compound  system  theory  remark  result
the reaction Ir(acac)(CO)2* → Ir(acac)(CO)* + CO* on Ir(211) precovered with 5.5 H per nm²  1.82 nm² cell, acac: acetylacetonate  RPBE//rev-vdW-DF2  an adsorbed state may be short-lived; the top lies below the separated reactants or products  activation barrier from the adsorbed reactant -0.01 eV
reaction Mo(C6H6)(CO)3* → Mo(cyclo[CCHCHCHCHCH])(CO)3* + H* on Mo(110) precovered with 11.4 H per nm²  cell cross-section 1.75 nm^2  optB88-vdW//rev-vdW-DF2  the same calculation in rev-vdW-DF2 missed its lab check on clean surfaces' barriers; the barrier may be too high, as the path starts above the reactants' lowest state  activation barrier from the adsorbed reactant 2.39 eV; energy of the transition state relative to the gas-phase reactant -1.84 eV
reaction Al(N(CH3)2)(Cp)* → Al(N(CH3)2)* + (Cp)* on Al/Cu-terminated θ-CuAl2(101)  -  r2SCAN+rVV10//rev-vdW-DF2  the same calculation in rev-vdW-DF2 missed its lab check  activation barrier from the adsorbed reactant 0.47 eV
the reaction HCHO* → CH2* + O* on Rh(111) precovered with 1.9 acac per nm²  1.57 nm² cell, acac: acetylacetonate  rev-vdW-DF2  this method missed its lab check on clean surfaces' barriers  activation barrier from the adsorbed reactant 1.11 eV; reverse activation barrier from the separately adsorbed products 1.28 eV
decomposition of adsorbed CHCHC to adsorbed CCHC and adsorbed H on silicon-terminated HfSi(210) (indexed with b < c < a)  -  rev-vdW-DF2  this method missed its lab check  activation barrier from the adsorbed reactant 1.24 eV
splitting of chemisorbed CH₃C(C)CH₂ into adsorbed CH₃C(C)CH and a hydrogen adatom on Si-terminated Mo₅Si₃(110)  -  RPBE//rev-vdW-DF2  -  activation barrier from the adsorbed reactant 1.18 eV
reaction SiH₃CH₃* → SiH₂CH₃* + H* on Si-terminated CoSi₂(111) precovered with 1.3 iPr-amd per nm²  1.49 nm² cell, iPr-amd: N,N'-diisopropylacetamidinate  RPBE//rev-vdW-DF2  the reactant is unbound in this method, so this means little  activation barrier from the adsorbed reactant 1.66 eV
MoF₅(ads) → MoF₄(ads) + F(ads) on tetragonal MoSi₂(112) (Si termination, F precoverage 14.5 nm⁻²)  cell cross-section 1.24 nm^2  RPBE//rev-vdW-DF2  the surface itself rearranges; the layer rearranges into a lower form than its reference; an adsorbed state may be short-lived; it may split as it lands; the layer has a lower arrangement that the search missed; counts from the reactant's rearranged layer; the top may be too high, as its layer is in a higher form than the reactant's; may include a further rebuilding of the surface  activation barrier from the adsorbed reactant 3.13 eV
reaction Al(Me-amd)(CH3)2* → Al(Me-amd)(CH3)* + CH3* on Al-terminated NiAl(100)  Me-amd: N,N'-dimethylacetamidinate  r2SCAN+rVV10//rev-vdW-DF2  the same calculation in rev-vdW-DF2 missed its lab check; close to its periodic image, so may depend on the cell's size  activation barrier from the adsorbed reactant 0.56 eV; energy of the transition state relative to the gas-phase reactant -2.78 eV
the reaction (CH3)2NNH2* → CH3N(CH2)NH2* + H* on Ru(0001) precovered with 9.8 NH per nm²  1.02 nm² cell  optB88-vdW//rev-vdW-DF2  the same calculation in rev-vdW-DF2 missed its lab check on clean surfaces' barriers; the layer rearranges into a higher form than its reference, and a lower one may exist  activation barrier from the adsorbed reactant 1.16 eV; energy of the transition state relative to the gas-phase reactant 0.41 eV
reaction Ru(Me-amd)2(CO)2* → Ru(Me-amd)2(CO)* + CO* on Al-terminated RuAl(100) precovered with 22.3 Ru per nm²  1.61 nm² cell, Me-amd: N,N'-dimethylacetamidinate  RPBE//rev-vdW-DF2  an adsorbed state may be short-lived; the program warned about an electronic state; the search may have missed a lower arrangement of the layer  activation barrier from the adsorbed reactant 0.22 eV
the reaction CoCp(CO)2* → CoCp(CO)* + CO* on Co/Si-terminated CoSi(100) precovered with 14.1 Si per nm²  1.56 nm² cell  r2SCAN+rVV10//rev-vdW-DF2  the same calculation in rev-vdW-DF2 missed its lab check on clean surfaces' barriers; the surface itself rearranges; only an estimate, as no saddle converged; the slab's lower magnetic state isn't used  activation barrier from the adsorbed reactant 0.19 eV; energy of the transition state relative to the gas-phase reactant -1.19 eV; energy of the transition state less that on the clean surface, both relative to the gas 0.98 eV
the reaction SiH3N(CH3)2* → N(CH3)2* + SiH3* on Si-terminated PtSi(011) (axes b < a < c) precovered with 3.8 PF3 per nm²  1.58 nm² cell  rev-vdW-DF2  this method missed its lab check on clean surfaces' barriers; the layer rearranges into a lower form than its reference; the barrier may be far too high, as the path may not begin at the reactant's lowest pose; counts from the reactant's rearranged layer; the top may be too high, as its layer is in a higher form than the reactant's  activation barrier from the adsorbed reactant 1.14 eV
decomposition of SiH₃Cl* to SiH₃* + Cl* on Ni/Si-terminated NiSi(111) preloaded with 1.9 (EtCp)/nm²  cell cross-section 1.54 nm^2  optB88-vdW//rev-vdW-DF2  the same calculation in rev-vdW-DF2 missed its lab check on clean surfaces' barriers; an adsorbed state may be short-lived  activation barrier from the adsorbed reactant 0.18 eV
loss of the N(CH₃)₂ ligand from Al(N(CH₃)₂)Cl₂* to form AlCl₂* and N(CH₃)₂* on the Al-terminated (101̄1) surface of Ni₂Al₃  -  rev-vdW-DF2  this method missed its lab check  activation barrier from the adsorbed reactant 1.03 eV; energy of the transition state relative to the gas-phase reactant -1.86 eV
elementary step PtI₂* + * → PtI* + I* on Pt(111)  -  optB88-vdW//rev-vdW-DF2  the same calculation in rev-vdW-DF2 missed its lab check  activation barrier from the adsorbed reactant 0.29 eV
elementary step PF₂O* + * → PFO* + F* on Co(0001)  -  rev-vdW-DF2  this method missed its lab check  activation barrier from the adsorbed reactant 0.99 eV
Si₂H₆* → 2 SiH₃* reaction on silicon-terminated tetragonal WSi₂(112) precovered with 12.9 oxygen atoms per nm²  cell cross-section 1.24 nm^2  RPBE//rev-vdW-DF2  the surface itself rearranges; may include a further rebuilding of the surface; only an estimate, as no saddle converged; the reactant is unbound in this method, so this means little  activation barrier from the adsorbed reactant 2.98 eV
the reaction SiClN(CH3)2* → SiN(CH3)2* + Cl* on Sc/Si-terminated ScSi(010) (axes c < a < b)  -  r2SCAN+rVV10//rev-vdW-DF2  the same calculation in rev-vdW-DF2 missed its lab check; the saddle is mainly another motion than the bond's breaking  activation barrier from the adsorbed reactant 0.03 eV
surface reaction HfH(NH)Cl_ads → Hf(NH)Cl_ads + H_ads on HfN(100), Hf/N termination  -  optB88-vdW//rev-vdW-DF2  the same calculation in rev-vdW-DF2 missed its lab check  activation barrier from the adsorbed reactant 0.88 eV
reaction Ti(N(CH3)2)2Cl* → Ti(N(CH3)2)Cl* + N(CH3)2* on Si/Ti-terminated Ti5Si3(0001)  -  optB88-vdW//rev-vdW-DF2  the same calculation in rev-vdW-DF2 missed its lab check; the program warned about an electronic state  activation barrier from the adsorbed reactant 0.59 eV